NaSrSb in P63/mmc, +0.5% uniaxial strain along [1-100] / DFT (PBEsol) / calculated electronic band gap: 0.0 eV
Mg2GeO4 in P-3m1, no. 164 / SCAN / electron effective mass: 0.39 m_e